DFT results

crystal	space group	case	theory	result
ordered Mg₀.₇₅Cd₀.₁₂₅Zn₀.₁₂₅O	No. 12	neutral F interstitial (Fᵢ), calculated in a cell of 32 atoms	HSE06	calculated max. energy gap near EF 3.583 eV; calculated gap between the highest occupied and lowest unoccupied levels 3.583 eV; total magnetization of the cell 1 μB; largest on-site spin moment 0.535 μB
Pb2CdSe2Te	P-3m1	neutral Cd vacancy, 24-atom cell	HSE06	calculated max. energy gap near EF 0.766 eV; calculated gap between the highest occupied and lowest unoccupied levels 0.000 eV
ordered Cs₀.₅Li₀.₅I	No. 129	neutral I vacancy defect (Vac_I) (6-fold site), calculated in a cell of 64 atoms	PBEsol	calculated max. energy gap near EF 2.716 eV; calculated gap between the highest occupied and lowest unoccupied levels 0.433 eV
In₂AlN₃	No. 146	As substitutional on N (As_N) (site 2 of 4), on 1 of 24 sublattice sites	DD-RSH-CAM	calculated max. energy gap near EF 1.374 eV; calculated gap between the highest occupied and lowest unoccupied levels 1.374 eV
ordered In₀.₆₂₅Ga₀.₃₇₅Te₀.₁₂₅Se₀.₈₇₅	No. 156	-	HSE06+D3(BJ)	calculated max. energy gap near EF 0.719 eV; calculated gap between the highest occupied and lowest unoccupied levels 0.719 eV
Cd₄Hg₂Se₃Te₃	No. 156	-	HSE06	calculated max. energy gap near EF 0.363 eV; calculated gap between the highest occupied and lowest unoccupied levels 0.363 eV
Sc₂S₂Se	No. 71	Y substitutional on Sc (Y_Sc), on 1 of 18 sublattice sites	HSE06	calculated max. energy gap near EF 2.182 eV; calculated gap between the highest occupied and lowest unoccupied levels 2.182 eV
ordered Sc₀.₂₅Al₀.₇₅N	No. 38	C substitutional on N (C_N) (next to 4 Al), on 1 of 32 sublattice sites	LDA	calculated max. energy gap near EF 1.991 eV; calculated gap between the highest occupied and lowest unoccupied levels 0.263 eV